trigonal Cr2 Ni2 O9 Ti2 (01-13) surface in P-3c1, No. 165 | r2SCAN+U (remark: may be polar) | specific surface energy: 1.60 J m-2
Be2Ge3O8 in C2/m, (100) surface | r2SCAN | specific surface energy: 0.61 J m-2
Ge2NbN4 in P63/mmc | r2SCAN (remark: the magnetic order is undecided) | total magnetic moment per atom: 0.13 μB per atom
trigonal Se2 Sn1 Y3 in P-3m1, No. 164 | r2SCAN | density: 5.73 g/cc | E_compound − E_competing phases: 58 meV per atom | atomisation energy per atom: 5.07 eV per atom | density of states at the Fermi level: 0.34 per eV per atom
K3Ag3Ba3P4Se16 in I213, temperature: 300 | Boltzmann equation in PET-MAD, on a structure that the potential relaxed and DFT didn't | MLIP-BTE fraction of phonon thermal conductivity arising from intermode tunneling at 300 K: 45.03 % | Γ_4ph/Γ_total of heat-carrying modes (300 K, BTE, ML potential): 17.5 % | phonon mean-free-path at a normalised accumulated thermal conductivity of 0.5 at 300 K (Peierls–Boltzmann equation, ML interatomic potential): 27.9 nm | lattice contribution to the a-axis thermal conductivity at 300 K (MLFF + BTE): 0.44 W/m·K | κL along b at 300 K (BTE, MLIP): 0.44 W/m·K | lattice contribution to the c-axis thermal conductivity at 300 K from Boltzmann transport theory with a machine learning potential (MLP): 0.44 W/m·K
orthorhombic B1 H3 Pd4 (2 1 0) surface in Pbam, No. 55 | r2SCAN (remark: perhaps lowered by a distortion) | specific surface energy: 0.81 J m-2
monoclinic F6 Ge1 Ti1 in Cc, No. 9 | DD-r2SCANH with spin-orbit coupling | calculated band gap: 7.11 eV
Gd5Ru2O12 in C2/m | r2SCAN | max. atomic moment: 6.86 μ_B | volume magnetization μ0M: 0.00 T | energy advantage of parallel spin alignment over the best alternative arrangement: -11 meV per magnetic atom
orthorhombic Ca1 O6 Pt3 in Cmmm, No. 65 | r2SCAN, Reuss's bound at 300 K | r2SCAN Reuss-averaged bulk modulus at 300 K: 198.8 GPa
pyrite FeS2 in Pa-3, (100) surface, no spin | r2SCAN | specific surface energy: 1.19 J m-2
orthorhombic O6 Pt2 Ti1 in Pnnm, No. 58 | HSE06 | calculated Eg (direct): 2.06 eV
hexagonal B8 Os3 V1 in P63/mmc, No. 194 | r2SCAN | formation enthalpy: -0.39 eV per atom
orthorhombic germanium(II) fluoride (GeF2) in P212121, No. 19, (0 2 1) surface plane | r2SCAN+D4 | specific surface energy: 0.24 J m-2
trigonal Bi2 Ca1 O6 in P-31m, No. 162 | phonons at Γ and the response to a field (r2SCAN) | static relative permittivity supplied to AMSET: 11.2 | effective polar optical phonon energy: 54 meV
rhombohedral Bi6 Ca1 S4 in R-3m, No. 166 | r2SCAN | total magnetic moment per atom: 0.00 μB per atom
cubic Fe12 Mn17 in I-43m, No. 217, double counting: fixed, bands: r2scan, kelvin: 600 | r2SCAN+DMFT at 600 K with a fixed double counting, paramagnetic, with an assumed rate for phonons | ρ(T = 600 K) calculated within DMFT: 125 micro-ohm cm | thermopower at 600 K from DMFT: -5 μV K⁻¹